Calculated properties

* quartz (silicon(IV) oxide) in P3221, defect pair of a Hf atom occupying a Si lattice site and a F atom occupying an O lattice site (Hf_{Si}–F_{O}), charge +1, C1 symmetry, local vibrational mode: the only one found about its light atoms, mainly a stretch of Si-F, in a phonon gap: RPBE at r²SCAN's lattice (remark: its lab check passed, but had no case like this; further local modes may be missing) harmonic wavenumber 902 cm^-1
* CuH* → Cu* + H* on Al-terminated θ-CuAl2(001): rev-vdW-DF2 (remark: this method missed its lab check; the surface itself rearranges) activation energy (Ea) relative to the adsorbed reactant state 0.37 eV
* acetylacetone (enol) adsorbed on bare C54-TiSi2(001), coverage 0.64 per nm², intact: rev-vdW-DF2 (remark: the thin slab distorts; the surface is metastable, as it has a lower form) d_min(O_ads-Ti_surf) 1.87 angstrom
* splitting of RhCl(PF3)2* into RhCl(PF3)* and PF3* on the (111) face of rhodium with preadsorbed chlorine at 6.4 × 10¹⁴ cm⁻², 1.57 nm² cell: harmonic transition-state theory on RPBE//rev-vdW-DF2 (remark: the saddle has no imaginary mode on a rigid slab; any barrier to entering the layer is left out; the saddle is mainly another motion than the bond's breaking; may be too fast, as any rise to the separated fragments isn't counted) common logarithm of the reaction probability per surface collision from the gas phase at 300 °C, layer blocking not included -18.3